Simulation summary

crystal, space group, system, method, result
N5 Ta4, I4/m, diffusion of interstitial Li, r2SCAN, Bader charge of Li (at the transition state) 0.86 e; magnetic moment of Li (at the transition state) 0 μB; relaxation volume (at the transition state) 11.2 Å³; shortest Li-N distance (at the transition state) 1.90 Å
IrAl, Pm-3m, Li on Ir's site, r2SCAN, Bader charge of Li 0.82 e; magnetic moment of Li 0 μB; relaxation volume -1.5 Å³; shortest Li-Al distance 2.55 Å; shortest Li-Ir distance 2.99 Å
Os, P6₃/mmc, "Li diffusing by the vacancy mechanism, on the Os sublattice, in a pair with one Os vacancy", r2SCAN, Bader charge of Li (at the transition state) 0.82 e; magnetic moment of Li (at the transition state) 0 μB; relaxation volume (at the transition state) -4.4 Å³; shortest Li-Os distance (at the transition state) 2.40 Å